Calculated properties

HSE06 gives La substituting for Ti in α-Ti (P63/mmc) (1 in 36) a density of states within about 0.4 eV of the Fermi energy of 0.728 states/eV per atom.
AM05 gives Cl substituting for Se (site 2 of 9) in a sheet of HfSn4SSe9 (1 in 18) a theoretical maximum bandgap in the neighbourhood of the Fermi energy of 0.417 eV and a theoretical energy gap between occupied and unoccupied states of 0.000 eV.
r2SCAN gives substitutional germanium on the silicon site (Ge_Si) (next to 3 Si, 5 Ta and 2 V) in Ta4V2Si5 (C2/c, #15) (1 out of 20) a substitution energy of 0.58 eV.
r2SCAN gives substitutional lead on the indium site (Pb_In) in Pd6InSb (P-6m2, #187) (1 out of 6) a lattice constant a of 5.684 Å, a c-axis lattice parameter of 4.613 Å, a ⟨d⟩ from the doped site to its 12 NNs of 2.864 Å and an atomic volume change ΔΩ/Ω0 of 0.515 %.